Simulation summary

compound & space group & case & functional & remark & result & measured \\
\hline
intermetallic Fe$_3$Co$_2$Ni & P4/mmm & - & LDA & - & shear modulus (Hill average) 52.19 GPa; Young's modulus (Hill average) 146.0 GPa; elastic constant C11 256.4 GPa; elastic constant C12 247.6 GPa; elastic constant C13 226.6 GPa; elastic constant C33 255.4 GPa & - \\
intermetallic Fe$_9$NiPtPd & Pm & - & PET-OMat-S (machine-learned potential) & without LO-TO splitting & top optical phonon 280 cm⁻¹ & - \\
VN & P63mc & - & PET-MAD-S 1.6 (machine-learned potential) & - & bulk modulus 226 GPa & VN (B1, Fm-3m): bulk modulus = 268 GPa (film on MgO substrate) \\
tantalum vanadium oxide TaVO$_5$ & Cmcm & - & PBE & - & density 4.509 g/cm³; mean distance to the nearest neighbour 1.827 Å; lattice constant a 7.080 Å; lattice constant b 9.067 Å; lattice constant c 7.156 Å; mean distance from the V site to its 5 nearest neighbours 1.795 Å & - \\
magnesium tin oxide MgSn$_2$O$_5$ & Cmcm & +2% [010] uniaxial strain, lateral dimensions fixed & PBEsol & doubtful & hole mass (harmonic mean over directions) 1.428 m_e & - \\
ordered Sc$_{0.5}$Ga$_{0.25}$Al$_{0.25}$N & Cm & - & LDA & - & hole mass (harmonic mean over directions) 0.421 m_e & - \\
SiC & P6$_3$/mmc & - & PBE & doubtful: it includes the strain energy of another functional's geometry & energy relative to the P3m1 structure 784.6 meV/atom & - \\
ordered Mg$_{0.5}$Cd$_{0.5}$ScV & Cmmm & +0.8% (001) biaxial strain & MACE-MPA-0 (machine-learned potential) & - & energy relative to the unstrained cell 0.627 meV/atom; mean in-plane stress, positive in tension 0.630 GPa & - \\
WMoS4 & C2/m & at 3 GPa & PBE+D3(BJ) & - & longest distance from W to its first shell of neighbours 2.396 Å; change in volume -4.638 % & - \\
intermetallic Mn$_2$FePtNi$_{12}$ & Pmmm & -2% (010) biaxial strain & PBEsol & doubtful & density of states within about 0.4 eV of the Fermi level 1.141 states/eV per atom; energy relative to the unstrained cell 7.914 meV/atom & - \\
ordered Ga$_{0.5}$Al$_{0.5}$P & R3m & - & PBEsol & - & lowest optical phonon at the zone centre (negative if imaginary) 71.50 cm⁻¹; mean electronic relative permittivity 9.437; long-wavelength refractive index (mean over directions) 3.072 & - \\
niobium tin oxide Nb$_2$SnO$_6$ & P$\bar{3}$m1 & at a pressure of 2 GPa & GLLB-SC & doubtful & mean electron mass 1.67 electron masses & - \\
intermetallic FeCo$_3$PtNi$_3$ & Pmm2 & under uniaxial strain of -1.2% in the [010] direction & PBEsol & - & density of states within about 0.2 eV of the Fermi level 1.013 states/eV per atom; spin polarisation near the Fermi level -66.56 %; largest spin moment on one atom 2.508 μB; energy relative to the unstrained cell 1.835 meV/atom; uniaxial stress, positive in tension -4.275 GPa & - \\
InSe & - & sheet & LDA & - & lowest optical phonon at the zone centre (negative if imaginary) 38.14 cm⁻¹ & - \\
intermetallic LiPdAl$_2$ & Fm$\bar{3}$m & at a pressure of 5 GPa & PBEsol & - & calculated band gap 0.00 eV & - \\
hexagonal GeSb$_2$Te$_4$ & R$\bar{3}$m & - & LDA & - & volume 28.7 Å³ per atom & - \\